First-principles data

| Formula | Case | Functional | Remark | Result |
|---|---|---|---|---|
| the reaction Rh(C2H4)2(acac)* → Rh(C2H4)2* + acac* on Rh(211) precovered with 11.2 B per nm² | 1.78 nm² cell, acac: acetylacetonate | harmonic transition-state theory on r2SCAN+rVV10//rev-vdW-DF2 | the same calculation in rev-vdW-DF2 missed its lab check on clean surfaces' barriers; the slab's lower magnetic state isn't used; may be too fast, as any rise to the separated fragments isn't counted | log10 of the forward rate constant in s⁻¹ (200 °C) 8.3; log10 of the forward rate constant in s⁻¹ (300 °C) 9.2; log10 of the forward rate constant in s⁻¹ (400 °C) 9.8 |
| Al(CH3)I2* dissociating to Al(CH3)I* + I* on Al/Cu-terminated θ-CuAl2(101) | - | harmonic transition-state theory on r2SCAN+rVV10//rev-vdW-DF2 | the same calculation in rev-vdW-DF2 missed its lab check on barriers; the saddle has no imaginary mode on a rigid slab; the saddle is mainly another motion than the bond's breaking | log10 of the forward rate constant in s⁻¹ (200 °C) 12.2; log10 of the forward rate constant in s⁻¹ (300 °C) 12.2; log10 of the forward rate constant in s⁻¹ (400 °C) 12.2; log10 of the backward rate constant in s⁻¹ (300 °C, per site at unit coverages) 9.7; log10 of the reaction probability per collision from the gas (300 °C) 0.0 |
| reaction TiF4* + H* → TiF3* + HF* on Al-terminated γ-TiAl(110) precovered with 8.8 H per nm² | 1.37 nm² cell | harmonic transition-state theory on optB88-vdW//rev-vdW-DF2 | the same calculation in rev-vdW-DF2 missed its lab check on clean surfaces' barriers; a lower path, on which other bonds change too, may exist; only an estimate, as no saddle converged; may be too fast, as any rise to the separated fragments isn't counted | log10 of the forward rate constant in s⁻¹ (200 °C, per site at unit coverages) -12.0; log10 of the forward rate constant in s⁻¹ (300 °C, per site at unit coverages) -7.5; log10 of the forward rate constant in s⁻¹ (400 °C, per site at unit coverages) -4.4 |
| reaction Ni(CH2CHCH)* → Ni* + CH2CHCH* on Ni-terminated δ-Ni2Si(100) (axes b < a < c) precovered with 8.6 SiCl per nm² | 1.05 nm² cell | harmonic transition-state theory on r2SCAN+rVV10//rev-vdW-DF2 | the same calculation in rev-vdW-DF2 missed its lab check on clean surfaces' barriers; the layer rearranges into a higher form than its reference, and a lower one may exist; the layer has a lower arrangement that the search missed; the barrier may be far too high, as the path may not begin at the reactant's lowest pose; the saddle has no imaginary mode on a rigid slab | log10 of the forward rate constant in s⁻¹ (200 °C) -9.1; log10 of the forward rate constant in s⁻¹ (300 °C) -5.2; log10 of the forward rate constant in s⁻¹ (400 °C) -2.5 |
| H loss from Si2H6* to give SiH3SiH2* and H* on the Si-terminated (110) facet of Mo3Si already carrying 5.9 I adatoms per nm² | 1.35 nm² cell | harmonic transition-state theory on rev-vdW-DF2 | this method missed its lab check on clean surfaces' barriers; it may split as it lands; getting through the layer probably has a higher barrier | log10 of the forward rate constant in s⁻¹ (200 °C) 7.0; log10 of the forward rate constant in s⁻¹ (300 °C) 7.6; log10 of the forward rate constant in s⁻¹ (400 °C) 8.0 |
| reaction Ru(CH3)Cl3* + H* → RuCl3* + CH4* on the Al/Ru-terminated RuAl(110) surface | - | harmonic transition-state theory on RPBE//rev-vdW-DF2 | the saddle is only one stage's, and another may be higher; DFT didn't follow the whole path | log10 of the forward rate constant in s⁻¹ (200 °C, per site at unit coverages) 4.0; log10 of the forward rate constant in s⁻¹ (300 °C, per site at unit coverages) 5.7; log10 of the forward rate constant in s⁻¹ (400 °C, per site at unit coverages) 6.9; log10 of the backward rate constant in s⁻¹ (300 °C, per site at unit coverages) 7.5 |
| dissociation of adsorbed CH3CH(CH3)NC(CH3)NC(CH3)CH3 into CH3CH(CH2)NC(CH3)NC(CH3)CH3* and H* on Al-terminated NiAl(100) | - | harmonic transition-state theory on optB88-vdW//rev-vdW-DF2 | the same calculation in rev-vdW-DF2 missed its lab check on barriers | log10 of the forward rate constant in s⁻¹ (200 °C) 0.9; log10 of the forward rate constant in s⁻¹ (300 °C) 2.8; log10 of the forward rate constant in s⁻¹ (400 °C) 4.1; log10 of the backward rate constant in s⁻¹ (300 °C, per site at unit coverages) -2.9; log10 of the reaction probability per collision from the gas (300 °C) 0.0 |
| reaction MoCp2Cl2* → MoCp2Cl* + Cl* on Mo(110) precovered with 11.4 O per nm² | 1.75 nm² cell | harmonic transition-state theory on RPBE//rev-vdW-DF2 | the layer has a lower arrangement that the search missed; the barrier may be far too high, as the path may not begin at the reactant's lowest pose; the layer rearranges into a higher form than its reference, and a lower one may exist; no saddle was found on the path; may be too fast, as any rise to the separated fragments isn't counted | log10 of the forward rate constant in s⁻¹ (200 °C) 8.2; log10 of the forward rate constant in s⁻¹ (300 °C) 9.3; log10 of the forward rate constant in s⁻¹ (400 °C) 10.0 |
| the reaction Ti(N(CH3)2)3(Cp)* → Ti(N(CH3)2)3* + (Cp)* on Si-terminated C49-TiSi2(021) (axes a < c < b) | - | harmonic transition-state theory on r2SCAN+rVV10//rev-vdW-DF2 | the same calculation in rev-vdW-DF2 missed its lab check on barriers; only an estimate, as no saddle converged | log10 of the forward rate constant in s⁻¹ (200 °C) 4.6; log10 of the forward rate constant in s⁻¹ (300 °C) 6.1; log10 of the forward rate constant in s⁻¹ (400 °C) 7.1; log10 of the backward rate constant in s⁻¹ (300 °C, per site at unit coverages) -0.6; log10 of the reaction probability per collision from the gas (300 °C) -3.2 |
| reaction Al(EtCp)Cl2* → Al(EtCp)Cl* + Cl* on Al/Co-terminated CoAl(110) | - | harmonic transition-state theory on optB88-vdW//rev-vdW-DF2 | the same calculation in rev-vdW-DF2 missed its lab check on barriers; an adsorbate's ring lies on the surface, and has nearly left its metal | log10 of the forward rate constant in s⁻¹ (200 °C) 11.4; log10 of the forward rate constant in s⁻¹ (300 °C) 11.6; log10 of the forward rate constant in s⁻¹ (400 °C) 11.8; log10 of the backward rate constant in s⁻¹ (300 °C, per site at unit coverages) 10.5 |
| the reaction RuO(cymene)* → Ru(cymene)* + O* on Ru(10-11) | cymene: p-cymene | harmonic transition-state theory on r2SCAN+rVV10//rev-vdW-DF2 | the same calculation in rev-vdW-DF2 missed its lab check on barriers; an adsorbate's ring lies on the surface, and has nearly left its metal | log10 of the forward rate constant in s⁻¹ (200 °C) 8.7; log10 of the forward rate constant in s⁻¹ (300 °C) 9.5; log10 of the forward rate constant in s⁻¹ (400 °C) 10.0 |
| reaction Cu(P(CH3)3)(Cp)* + O* → Cu(cyclo[CCHCHCHCH])(P(CH3)3)* + OH* on Cu(111) | - | harmonic transition-state theory on rev-vdW-DF2 | this method missed its lab check on barriers | log10 of the forward rate constant in s⁻¹ (200 °C, per site at unit coverages) 5.7; log10 of the forward rate constant in s⁻¹ (300 °C, per site at unit coverages) 6.9; log10 of the forward rate constant in s⁻¹ (400 °C, per site at unit coverages) 7.8 |
| the reaction Ni(CH3NC(CH3)NCH2)* → Ni* + CH3NC(CH3)NCH2* on Ni/Si-terminated NiSi(010) (axes b < a < c) | - | harmonic transition-state theory on r2SCAN+rVV10//rev-vdW-DF2 | the same calculation in rev-vdW-DF2 missed its lab check on barriers; the barrier may be far too high, as the top wasn't joined to the reactant; no saddle, as the path falls straight to the products | log10 of the forward rate constant in s⁻¹ (200 °C) 7.5; log10 of the forward rate constant in s⁻¹ (300 °C) 8.3; log10 of the forward rate constant in s⁻¹ (400 °C) 8.8; log10 of the backward rate constant in s⁻¹ (300 °C, per site at unit coverages) 7.8 |
| SiH2I2* decomposition to SiHI2* + H* over Co/Si-terminated CoSi(100) with 13.7 atoms/nm² of predeposited silicon | 1.17 nm² cell | harmonic transition-state theory on rev-vdW-DF2 | this method missed its lab check on clean surfaces' barriers | log10 of the forward rate constant in s⁻¹ (200 °C) 9.5; log10 of the forward rate constant in s⁻¹ (300 °C) 10.1; log10 of the forward rate constant in s⁻¹ (400 °C) 10.4; log10 of the backward rate constant in s⁻¹ (300 °C, per site at unit coverages) 1.5; log10 of the reaction probability per collision from the gas (300 °C) -1.7 |
| surface reaction CH2CHCC_ads → CHCHCC_ads + H_ads on Ti5Si3(0001), Si/Ti termination | - | harmonic transition-state theory on rev-vdW-DF2 | this method missed its lab check on barriers; the program warned about an electronic state | log10 of the forward rate constant in s⁻¹ (200 °C) 2.9; log10 of the forward rate constant in s⁻¹ (300 °C) 4.6; log10 of the forward rate constant in s⁻¹ (400 °C) 5.9; log10 of the backward rate constant in s⁻¹ (300 °C, per site at unit coverages) -2.6 |
| reaction Ir(MeCp)(cod)* → Ir(cyclo[C(CH2)CHCHCHCH])(cod)* + H* on Ir(100) | cod: 1,5-cyclooctadiene | harmonic transition-state theory on r2SCAN+rVV10//rev-vdW-DF2 | the same calculation in rev-vdW-DF2 missed its lab check on barriers | log10 of the forward rate constant in s⁻¹ (200 °C) 8.0; log10 of the forward rate constant in s⁻¹ (300 °C) 8.9; log10 of the forward rate constant in s⁻¹ (400 °C) 9.5; log10 of the reaction probability per collision from the gas (300 °C) 0.0 |
| the reaction SiH3Cl* → SiH2Cl* + H* on Si-terminated tetragonal MoSi2(112) precovered with 3.6 (Cp) per nm² | 1.65 nm² cell | harmonic transition-state theory on rev-vdW-DF2 | this method missed its lab check on clean surfaces' barriers; the layer rearranges into a higher form than its reference, and a lower one may exist; the search may have missed a lower arrangement of the layer | log10 of the forward rate constant in s⁻¹ (200 °C) 3.0; log10 of the forward rate constant in s⁻¹ (300 °C) 4.5; log10 of the forward rate constant in s⁻¹ (400 °C) 5.6; log10 of the backward rate constant in s⁻¹ (300 °C, per site at unit coverages) 5.6; log10 of the reaction probability per collision from the gas (300 °C, if the layer doesn't block it) -8.9 |
| dissociation of adsorbed AlFI2 into AlFI* and I* on Al-terminated Ni2Al3(10-11) | - | harmonic transition-state theory on r2SCAN+rVV10//rev-vdW-DF2 | the same calculation in rev-vdW-DF2 missed its lab check on barriers | log10 of the forward rate constant in s⁻¹ (200 °C) 9.4; log10 of the forward rate constant in s⁻¹ (300 °C) 9.9; log10 of the forward rate constant in s⁻¹ (400 °C) 10.2; log10 of the backward rate constant in s⁻¹ (300 °C, per site at unit coverages) 9.6; log10 of the reaction probability per collision from the gas (300 °C) 0.0 |
| the reaction Cu(acac)2* → Cu(acac)* + acac* on Al/Cu-terminated η2-CuAl(001) (axes b < c < a) | acac: acetylacetonate | harmonic transition-state theory on r2SCAN+rVV10//rev-vdW-DF2 | the same calculation in rev-vdW-DF2 missed its lab check on barriers; it probably has a faster way to split | log10 of the forward rate constant in s⁻¹ (200 °C) 8.4; log10 of the forward rate constant in s⁻¹ (300 °C) 9.2; log10 of the forward rate constant in s⁻¹ (400 °C) 9.7; log10 of the backward rate constant in s⁻¹ (300 °C, per site at unit coverages) 2.3; log10 of the reaction probability per collision from the gas (300 °C) 0.0 |
| SiCl2I_ad → SiClI_ad + Cl_ad on the (010) facet of ScSi terminated by both Sc and Si (axis lengths c < a < b) | - | harmonic transition-state theory on optB88-vdW//rev-vdW-DF2 | the same calculation in rev-vdW-DF2 missed its lab check on barriers | log10 of the forward rate constant in s⁻¹ (200 °C) 11.5; log10 of the forward rate constant in s⁻¹ (300 °C) 11.8; log10 of the forward rate constant in s⁻¹ (400 °C) 11.9; log10 of the backward rate constant in s⁻¹ (300 °C, per site at unit coverages) 3.8 |
| surface reaction SiCl3F_ads → SiCl2F_ads + Cl_ads on CoSi2(110), Co/Si termination | - | harmonic transition-state theory on rev-vdW-DF2 | this method missed its lab check on barriers | log10 of the forward rate constant in s⁻¹ (200 °C) 7.2; log10 of the forward rate constant in s⁻¹ (300 °C) 8.0; log10 of the forward rate constant in s⁻¹ (400 °C) 8.6; log10 of the backward rate constant in s⁻¹ (300 °C, per site at unit coverages) 0.3; log10 of the reaction probability per collision from the gas (300 °C) -4.9 |
| elementary step SiH3Cl* → SiH3* + Cl* on RuSi(110) (CsCl structure, Ru/Si termination) precovered with 7.2 Cl nm⁻² | 0.97 nm² cell | harmonic transition-state theory on optB88-vdW//rev-vdW-DF2 | the same calculation in rev-vdW-DF2 missed its lab check on clean surfaces' barriers; the layer rearranges into a higher form than its reference, and a lower one may exist; the saddle has no imaginary mode on a rigid slab; the surface itself rearranges | log10 of the forward rate constant in s⁻¹ (200 °C) 3.6; log10 of the forward rate constant in s⁻¹ (300 °C) 5.2; log10 of the forward rate constant in s⁻¹ (400 °C) 6.3 |
| the reaction cyclo[CH(SiI)CHCHCHCH]* → (Cp)* + SiI* on Si-terminated Mo5Si3(110) | - | harmonic transition-state theory on rev-vdW-DF2 | this method missed its lab check on barriers; a bond is so stretched that an adsorbate may be little more than its pieces; the barrier may be far too high, as the path may not begin at the reactant's lowest pose | log10 of the forward rate constant in s⁻¹ (200 °C) 5.5; log10 of the forward rate constant in s⁻¹ (300 °C) 7.0; log10 of the forward rate constant in s⁻¹ (400 °C) 8.0 |
| reaction SiH4* + F* → SiH3* + HF* on Si-terminated IrSi(011) (axes b < a < c) precovered with 5.1 F per nm² | 1.57 nm² cell | harmonic transition-state theory on rev-vdW-DF2 | this method missed its lab check on clean surfaces' barriers; an adsorbed state may be short-lived; it may split as it lands; the surface itself rearranges; the layer rearranges into a higher form than its reference, and a lower one may exist; the barrier may be too high, as the path starts above the reactants' lowest state; DFT didn't follow the whole path | log10 of the forward rate constant in s⁻¹ (200 °C, per site at unit coverages) 2.1; log10 of the forward rate constant in s⁻¹ (300 °C, per site at unit coverages) 3.8; log10 of the forward rate constant in s⁻¹ (400 °C, per site at unit coverages) 5.0 |
| the reaction ZrF* + H* → Zr* + HF* on Al-terminated D023-ZrAl3(110) | - | harmonic transition-state theory on optB88-vdW//rev-vdW-DF2 | the same calculation in rev-vdW-DF2 missed its lab check on barriers; the saddle is only one stage's, and another may be higher; DFT didn't follow the whole path | log10 of the forward rate constant in s⁻¹ (200 °C, per site at unit coverages) -16.4; log10 of the forward rate constant in s⁻¹ (300 °C, per site at unit coverages) -11.2; log10 of the forward rate constant in s⁻¹ (400 °C, per site at unit coverages) -7.6; log10 of the backward rate constant in s⁻¹ (300 °C, per site at unit coverages) 12.5 |
| cleavage of SiH3N(CH3)2* into SiH2N(CH3)2* + H* on a NiSi2(111) slab terminated by Si and pre-covered by 3.5 N(CH3)2 per nm² | 1.15 nm² cell | harmonic transition-state theory on r2SCAN+rVV10//rev-vdW-DF2 | the same calculation in rev-vdW-DF2 missed its lab check on clean surfaces' barriers; may be too fast, as any rise to the separated fragments isn't counted | log10 of the forward rate constant in s⁻¹ (200 °C) 2.6; log10 of the forward rate constant in s⁻¹ (300 °C) 4.0; log10 of the forward rate constant in s⁻¹ (400 °C) 5.0; log10 of the reaction probability per collision from the gas (300 °C, if the layer doesn't block it) -8.1 |
| elementary step Si3H8(ads) → SiH3SiH2(ads) + SiH3(ads) on MnP-structured RhSi(011) (cell axes b < a < c) terminated by Si, at Si precoverage of 12.6 nm⁻² | 1.58 nm² cell | harmonic transition-state theory on RPBE//rev-vdW-DF2 | the search may have missed a lower arrangement of the layer; the reactant is unbound in this method, so this means little | log10 of the forward rate constant in s⁻¹ (200 °C) 2.4; log10 of the forward rate constant in s⁻¹ (300 °C) 4.1; log10 of the forward rate constant in s⁻¹ (400 °C) 5.3 |